According to HSE06 hybrid DFT, Sc2Te2Se in Cc (+4.5% shear strain between [010] and [001]) has a wavenumber of the lowest-lying optical phonon at the Brillouin zone centre (negative if imaginary) of 59.65 1/cm. According to DFT (PBEsol), YInO$_{3}$ in Pnma (+0.75% shear strain between [001] and [010]) has a wavenumber of the lowest-lying optical phonon at the Brillouin zone centre (negative if imaginary) of 29.45 1/cm, an orientationally averaged electronic relative permittivity ε$_{r}$,∞ of 4.664 and a zero-frequency electronic refractive index (directional average) of 2.160. According to PET-OMat-S (machine-learned potential), ZnSiBi$_{2}$ in I$\bar{4}$2d has a wavenumber of the lowest-lying optical phonon at the Brillouin zone centre (negative if imaginary) of 31.72 1/cm. According to PET-MAD-S 1.6 (machine-learned potential), Nb$_{2}$Pt in I4/mcm (+1.6% biaxial strain in the (001) plane) has a wavenumber of the lowest-lying optical phonon at the Brillouin zone centre (negative if imaginary) of 81.23 1/cm. At the DFT (PBEsol) level, Be1 Cd1 Ge1 O1 S3 in P1 (-1% equibiaxial strain in (010)) shows a wavenumber of the lowest-lying optical phonon at the Brillouin zone centre (negative if imaginary) of 81.08 1/cm, an orientationally averaged electronic relative permittivity ε$_{r}$,∞ of 6.007 and a zero-frequency electronic refractive index (directional average) of 2.451. At the MACE-MPA-0 (machine-learned potential) level, CoNi5 in P4/mmm (-0.8% uniaxial strain along [110]) shows a wavenumber of the lowest-lying optical phonon at the Brillouin zone centre (negative if imaginary) of 109.0 1/cm. According to GFN1-xTB (tight binding), Ti3C in R-3c has a wavenumber of the lowest-lying optical phonon at the Brillouin zone centre (negative if imaginary) of 166.4 1/cm. According to r2SCAN meta-GGA, CsI in P6$_{3}$/mmc has a wavenumber of the lowest-lying optical phonon at the Brillouin zone centre (negative if imaginary) of 40.06 1/cm. At the r2SCAN meta-GGA level, Pd$_{3}$In in Pm$\bar{3}$m shows a wavenumber of the lowest-lying optical phonon at the Brillouin zone centre (negative if imaginary) of 119.0 1/cm, a λ$_{ep}$ of 0.260 and an electron MFP at 300 K of 12.49 nm. At the HSE06 hybrid DFT level, La$_{3}$LuAu$_{4}$O$_{4}$ in I4mm shows a wavenumber of the lowest-lying optical phonon at the Brillouin zone centre (negative if imaginary) of 16.41 1/cm. According to r2SCAN meta-GGA, In2CH2 in P-3m1 has a wavenumber of the lowest-lying optical phonon at the Brillouin zone centre (negative if imaginary) of 106.1 1/cm. At the revPBE0 level, ordered Rb$_{0.5}$Na$_{0.25}$K$_{0.25}$H in Cmmm shows a wavenumber of the lowest-lying optical phonon at the Brillouin zone centre (negative if imaginary) of -97.36 1/cm. According to DFT (PBEsol), GePtO$_{4}$ in Cmmm has a wavenumber of the lowest-lying optical phonon at the Brillouin zone centre (negative if imaginary) of -87.74 1/cm. According to DFT-LDA, GePb2C2Sn in P3m1 has a wavenumber of the lowest-lying optical phonon at the Brillouin zone centre (negative if imaginary) of 36.81 1/cm. According to r2SCAN meta-GGA, Cd$_{2}$HgS$_{2}$Te in Imm2 (+3% biaxial strain in the (010) plane, other dimensions held) has a wavenumber of the lowest-lying optical phonon at the Brillouin zone centre (negative if imaginary) of 30.55 1/cm. At the DFT (PBEsol) level, ZnSnAs2 in P-4m2 shows a wavenumber of the lowest-lying optical phonon at the Brillouin zone centre (negative if imaginary) of 56.78 1/cm, a lattice thermal conductivity at 300 K, averaged over x, y and z of 18.55 W/(m K), a 300 K lattice thermal conductivity (LTC) transverse to the c axis of 19.13 W/(m K), a c-axis lattice thermal conductivity at 300 K of 17.38 W/(m K) and an isotopically pure lattice thermal conductivity κ$_{pure}$ at 300 K, averaged over x, y and z of 19.15 W/(m K). In experiments on ZnSnAs2 (chalcopyrite, I-42d), the thermal conductivity is 15 W/(m K) (300 K). At the r2SCAN meta-GGA level, Y$_{3}$AlN$_{4}$ in R3m (on the lattice of In3AlN4) shows a wavenumber of the lowest-lying optical phonon at the Brillouin zone centre (negative if imaginary) of -43.19 1/cm. According to PET-OMAD-S (machine-learned potential), Cd$_{2}$NH in R$\bar{3}$m has a wavenumber of the lowest-lying optical phonon at the Brillouin zone centre (negative if imaginary) of -399.4 1/cm. At the r2SCAN+D3(BJ) level, NbPt$_{2}$S$_{5}$Se in P3m1 shows a wavenumber of the lowest-lying optical phonon at the Brillouin zone centre (negative if imaginary) of 27.59 1/cm. According to DFT (PBEsol), ZrNb$_{3}$Al$_{2}$C$_{2}$ in P3m1 has a wavenumber of the lowest-lying optical phonon at the Brillouin zone centre (negative if imaginary) of 79.99 1/cm, a ρ$_{ph}$(300 K) in the ab plane of 22.07 uOhm cm, a c-axis ρ$_{e}$-ph at 300 K of 68.33 uOhm cm, a λ$_{ep}$ of 0.370 and an electron MFP at 300 K of 6.620 nm. At the MACE-MPA-0 (machine-learned potential) level, Ti$_{4}$Cr$_{4}$C$_{3}$N in I4mm shows a wavenumber of the lowest-lying optical phonon at the Brillouin zone centre (negative if imaginary) of 166.2 1/cm. According to PET-MAD-S 1.6 (machine-learned potential), ZnSb$_{2}$ in Pna2$_{1}$ has a wavenumber of the lowest-lying optical phonon at the Brillouin zone centre (negative if imaginary) of 38.33 1/cm. At the HSE06 hybrid DFT level, LiO8 in Cm (at 6 GPa) shows a wavenumber of the lowest-lying optical phonon at the Brillouin zone centre (negative if imaginary) of 56.63 1/cm. At the vdW-DF2 level, MoRh in P4/mmm shows a wavenumber of the lowest-lying optical phonon at the Brillouin zone centre (negative if imaginary) of 125.4 1/cm.